Simulation summary

La$_{2}$LuO$_{9}$Y$_{3}$ (P3m1, trigonal), neutral V$_{O}$ (site 8 of 9), 45-atom cell, μ$_{i}$ = μ$_{i}$(pure element)
functional: GGA-PBEsol
E$_{f}$: 6.64 eV

SrAu4ZnIn (I-4m2), neutral In vacancy, 28-atom cell, from the pure elements
functional: r²SCAN
E$_{f}$: 0.93 eV

Al$_{6}$As$_{3}$GaP$_{4}$ (R3m, rhombohedral), neutral V$_{Al}$ (site 3 of 6), 42-atom cell, μ$_{i}$ = μ$_{i}$(pure element)
functional: HSE
remark: doubtful: it includes the strain energy of another functional's geometry
E$_{f}$: 5.66 eV

D019 Mg$_{3}$Y, neutral Mg$_{i}$, 24-atom simulation cell, Y-rich chemical potentials
functional: OFR2
remark: doubtful: it includes the strain energy of another functional's geometry
E$_{f}$: 1.46 eV

Br$_{4}$Cl$_{2}$Cs$_{2}$Ru (I4/mmm, tetragonal), neutral V$_{Cl}$, 36-atom cell, μ$_{i}$ = μ$_{i}$(pure element)
functional: LDA
remark: doubtful: it includes the strain energy of another functional's geometry
E$_{f}$: 2.07 eV

Ba$_{2}$PdSe (R$\bar{3}$m, rhombohedral), neutral V$_{Ba}$, 28-atom cell, μ$_{i}$ = μ$_{i}$(pure element)
functional: SevenNet-l3i5 (machine-learned potential)
E$_{f}$: 2.92 eV

B$_{2}$CoLaRu (I$\bar{4}$m2, tetragonal), neutral La$_{i}$, 25-atom cell, μ$_{i}$ = μ$_{i}$(pure element)
functional: HSE
remark: doubtful: it includes the strain energy of another functional's geometry
E$_{f}$: 4.45 eV

S$_{5}$SeZn$_{6}$ (P31m, trigonal), neutral V$_{Zn}$ (site 1 of 3), 36-atom cell, μ$_{i}$ = μ$_{i}$(pure element)
functional: r²SCAN
E$_{f}$: 4.53 eV